Simulation summary

| formula | case | theory | remark | initial-state O 1s core-level shift (CLS) from the mean O binding energy in the defect-free film [eV] | initial-state O 1s core-level binding energy shift relative to the same atom in the defect-free structure [eV] |
|---|---|---|---|---|---|
| amorphous mixed oxide of indium, gallium and zinc in the atomic proportions 4:2:3 | O atom (bonded to 4 Zn; 3.64 Å from the defect) at an O vacancy holding one H (charge -1; as H on metal; the missing O was bonded to 1 In, 1 Ga and 2 Zn; nearest metals Ga at 1.7 Å, Zn at 1.9 Å, Zn at 1.9 Å, In at 2.6 Å and Ga at 3.2 Å) | r2SCAN | not checked against measurements; a learned potential made the glass; metals trap two of the electrons, and in HSE06 such forms are almost never as stable as charge +1; without the cell's charged background, about 0.2 eV higher per unit of positive charge; with the core hole its sign may differ | 0.12 | -0.03 |
| amorphous mixed oxide of indium, gallium and zinc in the atomic proportions 10:1:1 | O atom (bonded to 2 In and 1 Zn; 2.64 Å from the defect) at an O vacancy (charge +2; the missing O was bonded to 3 In; nearest metals In at 1.8 Å, In at 2.4 Å, In at 2.5 Å, In at 3.2 Å and In at 3.3 Å) | r2SCAN | not checked against measurements; a learned potential made the glass; without the cell's charged background, about 0.2 eV higher per unit of positive charge; with the core hole its sign may differ | -0.27 | 0.22 |
| amorphous In-Ga-Zn oxide (In:Ga:Zn = 5:1:3) | O atom (bonded to 1 In and 3 Zn; 3.84 Å from the defect) at an O vacancy holding one H (charge -1; as H on metal; the missing O was bonded to 3 In and 1 Zn; nearest metals In at 2.0 Å, In at 2.0 Å, Zn at 2.3 Å, In at 2.5 Å and In at 3.7 Å) | r2SCAN | not checked against measurements; a learned potential made the glass; it may ionize in a larger cell; metals trap two of the electrons, and in HSE06 such forms are almost never as stable as charge +1; without the cell's charged background, about 0.2 eV higher per unit of positive charge; with the core hole its sign may differ | -0.12 | -0.03 |
| amorphous In-Zn oxide (In:Zn = 5:1) | O atom (bonded to 2 In and 1 Zn; 3.21 Å from the defect) at an O vacancy holding one H (charge +1; as H on metal; the missing O was bonded to 4 In; nearest metals In at 2.0 Å, In at 2.3 Å, In at 2.5 Å, In at 2.9 Å and Zn at 3.4 Å) | r2SCAN | not checked against measurements; a learned potential made the glass; without the cell's charged background, about 0.2 eV higher per unit of positive charge; with the core hole its sign may differ | 0.18 | 0.30 |
| amorphous mixed oxide of indium, gallium and zinc in the atomic proportions 1:1:2 | O atom (bonded to 1 Ga and 2 Zn; 3.74 Å from the defect) at an O vacancy holding two H (charge +2; as one H on metal and a hydroxyl; the missing O was bonded to 1 Ga and 2 Zn; nearest metals Ga at 1.9 Å, Zn at 2.0 Å, Zn at 2.5 Å, Ga at 3.3 Å and Zn at 3.4 Å) | r2SCAN | not checked against measurements; a learned potential made the glass; without the cell's charged background, about 0.2 eV higher per unit of positive charge; with the core hole its sign may differ | 0.45 | 0.45 |
| In-Ga-O in the amorphous phase (In:Ga at. ratio 3:1) | O atom (bonded to 4 In; 3.66 Å from the defect) at an O vacancy holding two H (charge +2; as one H on metal and a hydroxyl; the missing O was bonded to 3 In and 1 Ga; nearest metals In at 2.1 Å, Ga at 2.2 Å, In at 2.2 Å, In at 2.5 Å and In at 3.4 Å) | r2SCAN | not checked against measurements; a learned potential made the glass; without the cell's charged background, about 0.2 eV higher per unit of positive charge; with the core hole its sign may differ | 0.05 | 0.14 |
| In-Zn-O in the amorphous phase (In:Zn at. ratio 2:1) | O atom (bonded to 3 In; 2.53 Å from the defect) at an O vacancy (charge 0; the missing O was bonded to 4 In; nearest metals In at 2.0 Å, In at 2.0 Å, In at 2.5 Å, In at 2.6 Å and In at 3.3 Å) | r2SCAN | not checked against measurements; a learned potential made the glass; it may ionize in a larger cell; includes a lasting rearrangement of the glass; with the core hole its sign may differ | -0.07 | 0.55 |
| amorphous mixed oxide of indium, gallium and zinc in the atomic proportions 1:1:4 | O atom (bonded to 1 In, 1 Ga and 2 Zn; 1.63 Å from the defect) at an O vacancy (charge +2; the missing O was bonded to 1 Ga and 3 Zn; nearest metals Ga at 1.8 Å, Zn at 2.0 Å, Zn at 2.3 Å, Zn at 2.5 Å and Ga at 2.9 Å) | r2SCAN | not checked against measurements; a learned potential made the glass; without the cell's charged background, about 0.2 eV higher per unit of positive charge; with the core hole its sign may differ | 0.38 | 0.47 |
| amorphous Ga-Zn oxide (Ga:Zn = 2:1) | O atom (bonded to 2 Ga and 2 Zn; 3.96 Å from the defect) at interstitial H (charge -1; as a hydroxyl; nearest metals Ga at 2.4 Å, Ga at 2.4 Å, Ga at 2.6 Å, Ga at 2.9 Å and Ga at 3.0 Å) | r2SCAN | not checked against measurements; a learned potential made the glass; metals trap two of the electrons; includes a lasting rearrangement of the glass; without the cell's charged background, about 0.2 eV higher per unit of positive charge; with the core hole its sign may differ | 0.73 | -0.23 |
| amorphous Ga-Zn oxide (Ga:Zn = 1:1) | O atom (bonded to 1 Ga and 2 Zn; 3.36 Å from the defect) at interstitial H (charge +1; as a hydroxyl; nearest metals Ga at 2.4 Å, Zn at 2.6 Å, Ga at 3.2 Å, Zn at 3.4 Å and Zn at 3.6 Å) | r2SCAN | not checked against measurements; a learned potential made the glass; includes a lasting rearrangement of the glass; without the cell's charged background, about 0.2 eV higher per unit of positive charge; with the core hole its sign may differ | -0.35 | -0.07 |
| amorphous mixed oxide of indium, gallium and zinc in the atomic proportions 1:2:1 | O atom (bonded to 1 In and 2 Ga; 3.77 Å from the defect) at interstitial H (charge -1; as a hydroxyl; nearest metals Ga at 2.3 Å, Ga at 2.4 Å, In at 2.5 Å, Ga at 2.6 Å and In at 2.9 Å) | r2SCAN | not checked against measurements; a learned potential made the glass; metals trap two of the electrons, and in HSE06 such forms are almost never as stable as charge +1; includes a lasting rearrangement of the glass; without the cell's charged background, about 0.2 eV higher per unit of positive charge; with the core hole its sign may differ | -0.22 | -0.06 |
| amorphous Ga-Zn oxide (Ga:Zn = 1:2) | O atom (bonded to 2 Ga and 1 Zn; 3.33 Å from the defect) at an O vacancy holding one H (charge -1; as H on metal; the missing O was bonded to 4 Zn; nearest metals Zn at 1.8 Å, Zn at 1.8 Å, Zn at 2.0 Å, Zn at 2.2 Å and Ga at 3.1 Å) | r2SCAN | not checked against measurements; a learned potential made the glass; it may ionize in a larger cell; metals trap two of the electrons, and in HSE06 such forms are almost never as stable as charge +1; without the cell's charged background, about 0.2 eV higher per unit of positive charge; with the core hole its sign may differ | -0.47 | -0.04 |
| In-Ga-O in the amorphous phase (In:Ga at. ratio 2:1) | O atom (bonded to 4 In; 2.97 Å from the defect) at an O vacancy holding one H (charge +1; as H on metal; the missing O was bonded to 4 In; nearest metals In at 2.0 Å, In at 2.3 Å, In at 2.4 Å, In at 2.5 Å and In at 3.3 Å) | r2SCAN | not checked against measurements; a learned potential made the glass; includes a lasting rearrangement of the glass; without the cell's charged background, about 0.2 eV higher per unit of positive charge; with the core hole its sign may differ | -0.10 | 0.19 |
| amorphous mixed oxide of indium, gallium and zinc in the atomic proportions 3:2:1 | O atom (bonded to 2 Ga and 1 Zn; 3.80 Å from the defect) at an O vacancy (charge +2; the missing O was bonded to 2 In, 1 Ga and 1 Zn; nearest metals Ga at 2.0 Å, In at 2.1 Å, Zn at 2.2 Å, In at 2.2 Å and In at 3.4 Å) | r2SCAN | not checked against measurements; a learned potential made the glass; without the cell's charged background, about 0.2 eV higher per unit of positive charge; with the core hole its sign may differ | 0.00 | 0.03 |
| amorphous mixed oxide of indium, gallium and zinc in the atomic proportions 2:1:3 | O atom (bonded to 2 Ga and 1 Zn; 3.74 Å from the defect) at an O vacancy with one H 3.7 Å away (charge +1; as H on metal; the missing O was bonded to 3 In and 2 Zn; the metals nearest to the vacant site are Zn at 2.2 Å, In at 2.2 Å, In at 2.3 Å, In at 2.5 Å and Zn at 2.5 Å) | r2SCAN | not checked against measurements; a learned potential made the glass; without the cell's charged background, about 0.2 eV higher per unit of positive charge; with the core hole its sign may differ | -0.04 | 0.09 |
| amorphous In-Ga-Zn oxide (In:Ga:Zn = 5:1:6) | O atom (of a hydroxyl; neighbours In at 2.24 Å (which has 6 O), In at 2.25 Å (5 O), Zn at 2.27 Å (5 O); H at 0.970 Å; 0.97 Å from the defect) at interstitial H (charge +1; as a hydroxyl; nearest metals In at 2.6 Å, In at 2.6 Å, Zn at 2.7 Å, Zn at 2.7 Å and In at 3.0 Å) | r2SCAN | not checked against measurements; a learned potential made the glass; without the cell's charged background, about 0.2 eV higher per unit of positive charge; with the core hole its sign may differ | 0.59 | 0.93 |
| In-Zn-O in the amorphous phase (In:Zn at. ratio 1:5) | O atom (bonded to 4 Zn; 3.63 Å from the defect) at interstitial H (charge +1; as a hydroxyl; nearest metals Zn at 2.3 Å, Zn at 2.4 Å, Zn at 2.5 Å, Zn at 2.6 Å and Zn at 3.1 Å) | r2SCAN | not checked against measurements; a learned potential made the glass; without the cell's charged background, about 0.2 eV higher per unit of positive charge; with the core hole its sign may differ | 0.08 | 0.06 |
| In-Ga-O in the amorphous phase (In:Ga at. ratio 1:5) | O atom (bonded to 3 Ga; 3.11 Å from the defect) at interstitial H (charge -1; as a hydroxyl; nearest metals Ga at 2.3 Å, Ga at 2.6 Å, In at 2.7 Å, Ga at 2.8 Å and Ga at 3.1 Å) | r2SCAN | not checked against measurements; a learned potential made the glass; metals trap two of the electrons, and in HSE06 such forms are almost never as stable as charge +1; without the cell's charged background, about 0.2 eV higher per unit of positive charge; with the core hole its sign may differ | -0.13 | -0.02 |
| Ga-Zn-O in the amorphous phase (Ga:Zn at. ratio 5:1) | O atom (bonded to 3 Ga; 3.00 Å from the defect) at an O vacancy with one H 2.4 Å away (charge -1; as H on metal; the missing O was bonded to 3 Ga; the metals nearest to the vacant site are Ga at 1.5 Å, Ga at 1.7 Å, Ga at 2.1 Å, Ga at 3.1 Å and Zn at 3.4 Å) | r2SCAN | not checked against measurements; a learned potential made the glass; metals trap two of the electrons; without the cell's charged background, about 0.2 eV higher per unit of positive charge; with the core hole its sign may differ | -0.36 | -0.26 |
| In-Ga-O in the amorphous phase (In:Ga at. ratio 1:1) | O atom (bonded to 1 In and 2 Ga; 3.66 Å from the defect) at an O vacancy with one H 2.4 Å away (charge -1; as H on metal; the missing O was bonded to 1 In and 2 Ga; the metals nearest to the vacant site are Ga at 1.3 Å, In at 1.9 Å, Ga at 2.2 Å, Ga at 3.6 Å and In at 3.6 Å) | r2SCAN | not checked against measurements; a learned potential made the glass; metals trap two of the electrons, and in HSE06 such forms are almost never as stable as charge +1; without the cell's charged background, about 0.2 eV higher per unit of positive charge; with the core hole its sign may differ | 0.23 | -0.21 |
| In-Ga-O in the amorphous phase (In:Ga at. ratio 1:2) | O atom (bonded to 2 In and 1 Ga; 2.79 Å from the defect) at an O vacancy holding two H (charge 0; as two H on metals; the missing O was bonded to 1 In and 2 Ga; nearest metals Ga at 2.0 Å, Ga at 2.2 Å, In at 2.3 Å, Ga at 2.8 Å and Ga at 3.5 Å) | r2SCAN | not checked against measurements; a learned potential made the glass; with the core hole its sign may differ | -0.47 | 0.21 |
| amorphous In-Zn oxide (In:Zn = 1:2) | O atom (bonded to 2 In and 2 Zn; 2.96 Å from the defect) at interstitial H (charge -1; as H on metal; nearest metals Zn at 1.8 Å, In at 2.0 Å, Zn at 2.8 Å, Zn at 3.0 Å and In at 3.0 Å) | r2SCAN | not checked against measurements; a learned potential made the glass; usually not the lowest form at this charge; without the cell's charged background, about 0.2 eV higher per unit of positive charge; with the core hole its sign may differ | 0.39 | -0.21 |
| amorphous mixed oxide of indium, gallium and zinc in the atomic proportions 3:1:2 | O atom (bonded to 2 In and 2 Zn; 3.64 Å from the defect) at an O vacancy holding two H (charge 0; as two H on metals; the missing O was bonded to 2 In, 1 Ga and 1 Zn; nearest metals In at 2.0 Å, In at 2.2 Å, Ga at 2.3 Å, Zn at 2.8 Å and Ga at 3.3 Å) | r2SCAN | not checked against measurements; a learned potential made the glass; includes a lasting rearrangement of the glass; with the core hole its sign may differ | 0.38 | 0.00 |
| reduced-density amorphous InGaZnO₄ (ρ = 5.53 g cm⁻³) | O atom (bonded to 1 In, 1 Ga and 1 Zn; 1.65 Å from the defect) at two interstitial H from a split H2 (charge 0; as one H on metal and a hydroxyl; the metals nearest to either H are Zn at 1.7 Å, Zn at 1.7 Å, Zn at 2.3 Å, Ga at 2.4 Å and Ga at 2.6 Å) | r2SCAN | not checked against measurements; a learned potential made the glass; with the core hole its sign may differ | 0.28 | 0.41 |